* SrLaIn, thin (10-10)-oriented layer, ~10 Å thick, outermost La replaced by Nd: PBEsol electron work function 3.1 eV
* PdCo2NiGe2 (P3m1), (11-20) slab, 4.0 Å thick: HISS magnetic moment 0.7 Bohr magnetons per atom